Calculated properties

titanium monocarbide (TiC) (#225), vacancy-assisted Ge migration, on the C sublattice, in a pair with one C vacancy | r²SCAN | Ge magnetic moment in the lowest-energy configuration 0 Bohr magnetons | relaxation volume in the lowest-energy state 13.3 Å3 | d_min(Ge-Ti) in the lowest-energy configuration 2.33 Å